Calculated properties

Crystal & Space group & Case & experiment & Theory & Remark & Result \\
\hline
ordered Al0.625In0.125Ga0.25Se & - & sheet & - & AM05 & - & mean electron effective mass 0.53 electron masses \\
MgGa3 & P63/mmc & Al substituting for Mg, 1 in 6 & - & PBEsol & doubtful & density of states within about 0.4 eV of the Fermi level 0.421 states/eV per atom \\
Na2TiMoO6 & R3 & - & - & revPBE & doubtful & hole mass (harmonic mean over directions) 2.359 m_e \\
GaInO3 & P63/mmc & - & GaInO3 (β-Ga2O3 type, C2/m): band gap 3.3 eV (approximate) & PBE0@PBE & - & computed widest gap near the Fermi level 3.591 eV; computed gap between filled and empty levels 3.591 eV \\